Calculated properties

the gas-phase reaction Ge(OiPr)2 → GeH(OiPr) + Me2CO
functional: CCSD(T)//PBE0-D3(BJ)
remark: not checked against measurements
heat of reaction at 298 K (ΔH, negative if exothermic): 159.3 kJ mol⁻¹

polar orthorhombic (Pca21) ZrO2 with Ba on 3.12% of the cation sites and compensating vacancies on 1.56% of the O sites, (001) film at 0% biaxial strain, one quasi-random Zr31BaO63 cell
functional: r2SCAN
remark: not checked against measurements
unit-cell edge length a: 5.308 Å
unit-cell dimension along the b axis: 5.074 Å
c-axis length: 5.125 Å

amorphous InGaZnO4 generated with a cooling rate of 3 K/ps, O atom (bonded to 2 In, 1 Ga and 1 Zn at 1.90 to 2.27 Å) (the higher in coupling of 2 such), defect-free, quenched sample 8
functional: r²SCAN with semicore states
remark: such values missed their lab check; a learned potential made the glass
¹⁷O quadrupole coupling C_Q (eQV_zz/h): -1.43 MHz

w-aluminum nitride, Pt interstitial
functional: r²SCAN with HSE06 band edges
remark: a lower state may be missing
zero-phonon transition energy for electron capture by the q = +1 defect: 3.64 eV
Franck–Condon shift for electron capture at charge +1: 0.99 eV
avg. phonon energy (e⁻ capture at q = +1): 65 meV
classical CC-diagram barrier to nonradiative electron trapping by a defect of charge +1: 1.78 eV
PL FWHM (300 K, electron capture, initial charge +1): 0.65 eV